Computed values

C<sub>14</sub>H<sub>18</sub>Ag<sub>2</sub>Cl<sub>4</sub>P<sub>2</sub> (space group C2/m) was studied in r2SCAN+D3(BJ), where its mean distance d<sub>avg</sub> of the 2 nearest atoms from the P site equals 1.715 Å.